formula, system, functional, remark, "fourth-lowest split CBM level, shift on doping [eV]", CB-edge spectral weight in the fourth-lowest split level [%]
GaAlAs₂ (P-4m2) with a substitutional C concentration of 3.4×10²⁰/cm³ (3.12% of Ga lattice sites), "ordered alloy, periodic array of neutral dopants, at the undoped r2SCAN lattice, no spin-orbit coupling", DFT-r2SCAN, not checked against measurements, 0.267, 12